DFT (r2SCAN) run on MnIr5, (010) film, about 11 Å thick, with Rh for the outermost Ir finished: mean density of states in a window of roughly ±0.2 eV centred on E_F = 1.135 states/eV per atom, spin polarization around the Fermi energy = 28.84 %, maximum local spin moment = 3.534 μ_B